First-principles data

[r2SCAN meta-GGA] CaCu₄Be (P6̄m2): formation energy = -0.1 eV/atom
[r2SCAN meta-GGA] Yb2Sn (P63/mmc): formation energy = -0.7 eV/atom
[r2SCAN+rVV10] CsGeH₃ (Cm): formation energy = -0.2 eV/atom
[r2SCAN+rVV10] Cs3BSb2 (P21/c): formation energy = -0.4 eV/atom